According to r2SCAN meta-GGA, complex of one oxygen vacancy and 2 hydrogen atoms near the a-HfO2/a-SiO2 interface (a-SiO2 side of interface 1, d = 0.8 Å) (remark: one site in one model; this method missed its lab check) has a Si-H bond length (charge state +2) of 1.469 Å, a harmonic Si-H stretch wavenumber (charge state +2) of 2299 cm-1, an anharmonic Si-H stretch wavenumber (charge state +2) of 2238 cm-1, a harmonic Si-D stretch wavenumber (charge state +2) of 1654 cm-1 and an anharmonic Si-D stretch wavenumber (charge state +2) of 1622 cm-1.
According to r2SCAN meta-GGA, a Si vacancy with added 2 H near the interface of Si4O5N2 on Si(001) (1.0 Å into the Si from interface 1) (remark: one site in one model; this method missed its lab check) has a Si-H bond length (charge state 0) of 1.484 Å, a harmonic Si-H stretch wavenumber (charge state 0) of 2211 cm-1, an anharmonic Si-H stretch wavenumber (charge state 0) of 2145 cm-1, a harmonic Si-D stretch wavenumber (charge state 0) of 1591 cm-1 and an anharmonic Si-D stretch wavenumber (charge state 0) of 1557 cm-1.
According to r2SCAN meta-GGA, a near-interface V_O–H complex for SiO2 on Si0.75Ge0.25(001) pseudomorphically strained to Si (a-SiO2 side of interface 1, d = 0.4 Å) (remark: one site in one model; its depth differs with its charge; this method missed its lab check) has a Si-H bond length (charge state 0) of 1.456 Å, a harmonic Si-H stretch wavenumber (charge state 0) of 2372 cm-1, an anharmonic Si-H stretch wavenumber (charge state 0) of 2310 cm-1, a harmonic Si-D stretch wavenumber (charge state 0) of 1707 cm-1 and an anharmonic Si-D stretch wavenumber (charge state 0) of 1674 cm-1.
At the r2SCAN meta-GGA level, P on Si's site with added H near the interface of HfO2/SiO2 on Si(001) (distance from interface 1 7.2 Å, within Si, upper (001) face adjoining SiO2) (remark: one site in one model; the passivant doesn't stay bonded at the defect; this method missed its lab check) shows a Si-H bond length (charge state 0) of 1.613 Å, a harmonic Si-H stretch wavenumber (charge state 0) of 1377 cm-1, a harmonic Si-D stretch wavenumber (charge state 0) of 991 cm-1 and an anharmonic Si-D stretch wavenumber (charge state 0) of 917 cm-1.